DFT results

At the RPBE//r²SCAN+rVV10 level, the removal of one surface atom as CuCl2(g) on initially bare Cu(111), after adsorbing 6.1 Cl per nm² (0.66 nm² cell) (remark: not checked against measurements; an upper bound) shows a ΔE_rem (minimum over sites found, any ligands supplied by the surface) of 2.81 eV.
At the r²SCAN+rVV10 level, the removal of one surface atom as SCl2(g) on monolayer MoS2, after adsorbing 11.5 Cl per nm² (1.40 nm² cell) (remark: not checked against measurements; a rebuilt layer, which a real surface needn't reach; an upper bound) shows a ΔE_rem (minimum over sites found, any ligands supplied by the surface) of 1.59 eV.